MoCl5 adsorbed on a full inhibitor layer of 2,2,6,6-tetramethyl-3,5-heptanedione (enol) (bound by Hthd → C11H19O2* + ½ H2; 1.7 per nm²), less one molecule per cell, on TiN (100), bare (simulation cell cross-section 1.78 nm²) was studied in transition-state theory on r2SCAN+rVV10 (remark: not checked against measurements; its electronic state is in doubt; with estimated vibrations), where its Arrhenius E_a for molecular desorption at 400 °C equals 6.62 eV, its log10(ν_des / s⁻¹) for desorption of the intact molecule at 400 °C equals 19.3, its log10 of the rate constant for non-dissociative desorption in s⁻¹ at 250 °C equals -44.5, its log10 of the rate constant for non-dissociative desorption in s⁻¹ at 400 °C equals -30.3 and its log10 of the rate constant for non-dissociative desorption in s⁻¹ at 550 °C equals -21.3.
The reaction W(CO)6 → W(CO)5* + CO* at a full inhibitor layer of butanethiol (bound by BuSH → C4H9S* + ½ H2; 6.1 per nm²), less one molecule per cell, on bare W(110) (1.48 nm² cell, gas at 10 Pa) was studied in transition-state theory on rev-vdW-DF2//r2SCAN+rVV10 (remark: not checked against measurements; a structure isn't fully relaxed; an upper limit; from a constrained structure, not a true saddle; the final products' energy is unknown; the reference layer relaxed to a lower form; the top may be a constrained point on the way into the layer; the true top may be higher; with estimated vibrations), where its log10 of the net rate per site in s⁻¹ at 150 °C, ignoring competing reactions equals -30.2, its log10 of the net rate per site in s⁻¹ at 250 °C, ignoring competing reactions equals -24.6 and its log10 of the net rate per site in s⁻¹ at 350 °C, ignoring competing reactions equals -20.7.
MoOCl4 adsorbed on Si0.5Ge0.5(100), with OH on each dimer's Si and H on its Ge, on alternate sides of the row (1.22 nm² cell, gas at 10 Pa) was studied in transition-state theory on r2SCAN+rVV10 (remark: not checked against measurements; an electron probably moves on adsorption; one random arrangement of the alloy), where its log10 of the equilibrium site occupancy (fraction of sites) by the intact molecule at 250 °C, neglecting reactions equals 0.0.
The reaction O-[C3H9Si]* + Ta(NtBu)(NMe2)3 → O-Ta(NtBu)(NMe2)2* + [C3H9Si]NMe2 (Ta(NtBu)(NMe2)3 = (tert-butylimido)tris(dimethylamido)tantalum) at a full inhibitor layer of (dimethylamino)trimethylsilane (bound by SiMe3(NMe2) + H* → SiC3H9* + C2H7N; 2.8 per nm²) on amorphous SiO2 with 4.1 OH/nm² (surface cell area 1.45 nm², p = 10 Pa) was studied in transition-state theory on r2SCAN+rVV10 (remark: not checked against measurements; from a constrained structure, not a true saddle; one patch of a glass that a learned potential made; the slab has a lower form; with estimated vibrations), where its log10 of the net rate per site in s⁻¹ at 150 °C, ignoring competing reactions equals -28.9, its log10 of the net rate per site in s⁻¹ at 250 °C, ignoring competing reactions equals -24.1 and its log10 of the net rate per site in s⁻¹ at 350 °C, ignoring competing reactions equals -20.9.
The reaction Si-H* + HfCl4 → Si-HfCl3* + HCl on Si(110):H with one Si–H bond per top-layer atom (simulation cell cross-section 1.25 nm²) was studied in r2SCAN+rVV10, where its final-state (FS) bond length of the new Hf–Si bond equals 2.67 Å.
The reaction Hf(NMe2)4 → C8H23HfN4* + H* (by C-H scission, on the surface's metal atoms; Hf(NMe2)4 = tetrakis(dimethylamido)hafnium) at a full inhibitor layer of butanethiol (bound by BuSH → C4H9S* + ½ H2; 5.0 per nm²), less one molecule per cell, on Mo(110), with half a layer of O in threefold hollows (2×1) (1.82 nm² cell, gas at 10 Pa) was studied in transition-state theory on r2SCAN+rVV10 (remark: not checked against measurements; a product has no bond to the surface, and might desorb; an unconfirmed saddle; the inhibitors move aside, over an unknown barrier; the reference layer relaxed to a lower form; with estimated vibrations), where its log10(k_−1/s⁻¹) for the reverse step at 250 °C equals 10.0.
Within rev-vdW-DF2//r2SCAN+rVV10, the reaction C6H11* + H2O → C6H12O + H* at a full inhibitor layer of 3-hexyne (bound by hexyne + H* → C6H11*; 2.8 per nm²) on Co native oxide surface model: wurtzite CoO(0001), 5.7 OH/nm², all bridging (simulation cell cross-section 1.40 nm²) (remark: r2SCAN+rVV10 missed its lab check on layers' densities and losses; this method nearly closes the oxide's gap) is found to have a ΔE_rxn (separated reactants → adsorbed products) of -0.13 eV, a net reaction energy with reactants and products at infinite separation of 0.89 eV and an energy of desorption of the volatile product of 1.02 eV.
Within HSE06-D3(BJ)//r2SCAN+rVV10, the reaction O-H* + MoCl5 → O-MoCl4* + HCl at a full inhibitor layer of FC6H4NH2 (bound by FC6H4NH2 + OH* → C6H5NF* + H2O; 3.6 per nm²) on amorphous Al2O3 with 7.2 OH/nm² (simulation cell cross-section 1.11 nm²) (remark: not checked against measurements; from a constrained structure, not a true saddle; one patch of a glass that a learned potential made; the slab has a lower form) is found to have a transition-state energy referenced to the reactants at infinite separation of 0.77 eV and a ΔE_TS, inhibited minus uninhibited surface, each at its best site of 2.21 eV.
The reaction Mo(PhEt)2 → MoC8H10* + C8H10* (Mo(PhEt)2 = bis(ethylbenzene)molybdenum) on Cu(111) (clean surface) (simulation cell cross-section 1.48 nm²) was studied in RPBE//r2SCAN+rVV10 (remark: r2SCAN+rVV10 missed its lab check on barriers; crowded by its periodic images; the adsorbed molecule is an ion; the path was followed in a higher electronic state; the saddle may be that of another motion), where its ΔE‡ (from the adsorbed state) equals 2.42 eV.
The reaction Mo(CO)6 → MoC6O6* (in which the surface's O-H bond parts) on hydroxylated m-HfO2(-111) (2.3 terminal OH/nm², 2.3 bridging OH/nm²) (simulation cell cross-section 1.31 nm²) was studied in HSE06-D3(BJ)//r2SCAN+rVV10 (remark: r2SCAN+rVV10 missed its lab check on barriers), where its ΔE‡ (from the adsorbed state) equals 0.68 eV and its transition-state energy referenced to the reactants at infinite separation equals -0.30 eV.
The reaction O-[C3H9Si]* + HfCl4 → O-HfCl3* + [C3H9Si]Cl at a full inhibitor layer of (dimethylamino)trimethylsilane (bound by SiMe3(NMe2) + H* → SiC3H9* + C2H7N; 3.4 per nm²), less one molecule per cell, on amorphous InGaZnO4 with 6.9 OH/nm² (surface cell area 1.16 nm², p = 10 Pa) was studied in transition-state theory on r2SCAN+rVV10 (remark: not checked against measurements; one patch of a glass that a learned potential made; the slab has a lower form; with estimated vibrations), where its log10 of the frequency factor for reaction of the adsorbed molecule in s⁻¹ at 250 °C equals 10.6.
Within transition-state theory on optB88-vdW//r2SCAN+rVV10, the reaction [C4H10O3Si]H* + HfCp(NMe2)3 → [C4H10O3Si]Hf(C5H5)(NMe2)2* + HNMe2 (HfCp(NMe2)3 = (cyclopentadienyl)tris(dimethylamido)hafnium) at a full inhibitor layer of butyltrihydroxysilane (bound by Si(nBu)(OH)3 → SiC4H11O3* + ½ H2; 5.1 per nm²), less one molecule per cell, on Ru(0001) (clean surface) (surface cell area 1.57 nm², p = 10 Pa) (remark: not checked against measurements; an unconfirmed saddle; the reference layer relaxed to a lower form; with estimated vibrations) is found to have an Arrhenius activation energy at 250 °C, relative to the adsorbed state of 1.15 eV, a decadic logarithm of the rate coefficient in s⁻¹ for reaction out of the adsorbed state at 250 °C of -2.7 and a decadic logarithm of the reaction probability per incident molecule at 250 °C of -13.8.